With r2SCAN, we obtain for L21 Co2CrGe a plasma frequency of 3.30 eV, a rms Fermi velocity of 3.10 ×10⁵ m/s, a resistivity times mean free path of 15.8 ×10⁻¹⁶ Ω m² and a spin polarisation of current of 100 %. With r²SCAN + spin-orbit coupling, we obtain for Ra2AtBrF2 [P4mm, tetragonal] a valence spin splitting of 0.00 meV and a conduction spin splitting of 0.00 meV. Calculations on TaCu3Po4 [P-43m, cubic] with r²SCAN+rVV10 yield an energy above hull of 14 meV/atom, a cohesive energy of 3.85 eV/atom, a density of 9.14 g/cm³ and a formation energy with spin-orbit coupling of 0.049 eV/atom. With r2SCAN, we obtain for Rb3HgPd2F9 [P-3m1, trigonal] an electron density of states mass of 3.0 m_e, an effective density of conduction states at 300 K of 1.3e+20 per cm³, a distance to the next conduction band of its spin of 0.39 eV, a hole mass of 1.6 m_e, a hole density of states mass of 4.2 m_e and an effective density of valence states at 300 K of 2.1e+20 per cm³. With r2SCAN, we obtain for ScIrAl [Pnma] an interband ε2 (0.5 eV) of 49, an interband ε2 (0.75 eV) of 31, an interband ε2 (1 eV) of 21, an interband ε2 (1.25 eV) of 16, an interband ε2 (1.5 eV) of 18 and an interband ε2 (2 eV) of 20. With r2SCAN, we obtain for CaCu2Al4 [Pnma] a states at the Fermi level of 0.32 per eV per atom. Calculations on CaPd2Ga3 [P6/mmm] with r2SCAN yield a permittivity at 633 nm (ε1) of -10 and a permittivity at 633 nm (ε2) of 12. Calculations on La3Au9Sn2 [Immm, orthorhombic] with r2SCAN yield a width of hyperbolic range of 0.00 eV and a mean interband ε2 from 800 to 2500 nm of 53. With r²SCAN+rVV10, we obtain for Y8GaP3Te4 [R-3m, rhombohedral] a colour CIELAB (L*) of 58, a colour CIELAB (a*) of 0.00, a colour CIELAB (b*) of -8 and a colour CIELAB (C*) of 8. With HSE06, we obtain for FrYS4 [P4/nbm] a computed band gap of 2.00 eV. With r²SCAN+rVV10 shifted to the HSE06 gap, we obtain for C13H15FO2 [P-1, triclinic] an onset of direct absorption at 1 per μm of 5.60 eV, a computed onset above band gap of 0.08 eV, an onset of direct absorption at 10 per μm of 5.64 eV, a direct absorption at 589 nm of 0.00 per μm and an efficiency of an ideal solar cell 0.5 μm thick by direct absorption of 0.0 %. With HSE06, we obtain for CaMoO3 [P-1, triclinic] a computed band gap of 1.39 eV.